DFT results

With r2SCAN+rVV10, we obtain for AlGa$_{3}$In$_{2}$As$_{6}$ (space group No. 8) (remark: doubtful: it includes the strain energy of another functional's geometry) a formation energy of -0.42 eV/atom.
Calculations on Cd$_{4}$TeSe$_{2}$S (space group No. 111) with PET-OMAD-S (machine-learned potential) yield a shear modulus (Hill average) of 14.81 GPa, a Young's modulus (Hill average) of 40.43 GPa, an elastic constant C11 of 61.75 GPa, an elastic constant C12 of 43.71 GPa, an elastic constant C13 of 44.38 GPa and an elastic constant C33 of 61.56 GPa.
Calculations on Si substituting for N (site 1 of 3) in Al2NP (space group P3m1) (1 in 9) with LDA yield a lattice constant a of 3.470 Å, a lattice constant c of 17.50 Å, a mean distance from the doped site to its 4 nearest neighbours of 2.387 Å and a change in volume per atom of 3.507 %.
With GGA-PBE, we obtain for the (001) surface of α-PbO2-type GeO2 (space group Pbcn) (9.6 Å film) an ionization potential of 7.66 eV.